First-principles data

NiGeSe3 [C2/m], at 600 K by r²SCAN+rVV10 -> a-axis lattice thermal conductivity 0.51 W/m-K, lattice thermal conductivity along the b axis 9.1 W/m-K, lattice thermal conductivity along the c axis 0.50 W/m-K
La2Hf2O5S2 [No. 139], T = 600 K by r²SCAN -> a-axis lattice thermal conductivity 5.7 W/m-K, lattice thermal conductivity along the b axis 5.7 W/m-K, lattice thermal conductivity along the c axis 2.5 W/m-K
BeS [No. 160], T = 300 K by r²SCAN -> κ_ph 120 W/m-K, lattice thermal conductivity without isotope scattering 130 W/m-K, polycrystalline lattice thermal conductivity (100 nm grain size) 45 W/m-K, lattice heat diffusivity 57 mm²/s, heat capacity at constant volume (C_v) 2.08 MJ/(m³ K), heat-capacity-weighted phonon–phonon linewidth in per cent of frequency 0.31
La2Hf2O5Se2 [No. 139], T = 600 K by r²SCAN -> a-axis lattice thermal conductivity 4.9 W/m-K, lattice thermal conductivity along the b axis 4.9 W/m-K, lattice thermal conductivity along the c axis 1.7 W/m-K
Ca2GeO4 [No. 62], T = 600 K by r²SCAN -> κ_ph 3.6 W/m-K, lattice thermal conductivity without isotope scattering 3.6 W/m-K, polycrystalline lattice thermal conductivity (100 nm grain size) 2.8 W/m-K, lattice heat diffusivity 1.3 mm²/s, heat capacity at constant volume (C_v) 2.66 MJ/(m³ K), heat-capacity-weighted phonon–phonon linewidth in per cent of frequency 3.5
SrCrF4 [No. 140], T = 300 K by r²SCAN+U -> a-axis lattice thermal conductivity 3.7 W/m-K, lattice thermal conductivity along the b axis 3.7 W/m-K, lattice thermal conductivity along the c axis 4.3 W/m-K
Zr2Pt2AlSb [No. 122], T = 300 K by r²SCAN -> a-axis lattice thermal conductivity 12 W/m-K, lattice thermal conductivity along the b axis 12 W/m-K, lattice thermal conductivity along the c axis 12 W/m-K
Nb2B3 [No. 63], T = 600 K by r²SCAN (remark: metallic, and in good metals electrons carry most of the heat; by r2SCAN, their part is 62 W/(m K) at 300 K; the lattice part leaves out scattering by electrons, so may be too high) -> κ_ph 25 W/m-K, lattice thermal conductivity without isotope scattering 26 W/m-K, polycrystalline lattice thermal conductivity (100 nm grain size) 15 W/m-K, lattice heat diffusivity 6.8 mm²/s, heat capacity at constant volume (C_v) 3.68 MJ/(m³ K), heat-capacity-weighted phonon–phonon linewidth in per cent of frequency 1.1